DFT results

* AlB₃P₄ [#215]: DFT-PBE atomic volume 14 Å^3/atom
* Mn₂Fe₂PdNi₃ [#99], uniaxial strain ε = -1.5% along [001]: DFT-PBEsol cell parameter a 2.651 Å, lattice parameter c 13.51 Å, mass per unit volume 8.813 g/cc, average nearest-neighbor distance 2.493 Å, min. Fe–1NN distance 2.459 Å, longest Fe bond length in the first coordination shell 2.651 Å
* AuAgIn [#194]: DFT-PBEsol atomic volume 18 Å^3/atom
* MgZn₅O₆ [#8], (001) plane strained biaxially by +1.6%: DFT-PBE calculated E_gap 1.0 eV
* VNI, 2D form: DFT-PBEsol electronic DOS in a window of about ±0.2 eV centered on the Fermi energy 0.751 states/eV per atom
* WMo₃Te₈ [#44]: rVV10 calculated E_gap 0.7 eV
* WMoO6 [P21/m], -3% uniaxial strain along [001]: DFT-PBE effective mass of electrons 0.53 m_e
* Mg₃Se₂S [#36]: PBE+D3(BJ) effective mass of electrons 0.20 m_e
* Sr2RuSnO6 [P4/mmm]: DFT-PBE (remark: not the ground state) atomic volume 13 Å^3/atom
* LiCrS₂ [#164], at the lattice parameters of LiTiS₂: DFT-PBE magnetic moment 0.7 μB/atom
* BaMnPAs [#139], (110) plane strained biaxially by +0.8%: PET-OMat-S (machine-learned potential) atomic volume 22 Å^3/atom
* Na2AgI3 [P-3m1], +1.6% biaxial strain in the (0001) plane: DFT-r2SCAN E_strain 1.772 meV/atom, mean in-plane normal stress in the tension-positive convention 0.553 GPa